NbH2 contact to GaN(10-10)
functional: r2SCAN meta-GGA
γ_int: 1.44 J/m²

CoSn2 on Ga2AsP(001)
functional: r2SCAN meta-GGA
γ_int: 0.83 J/m²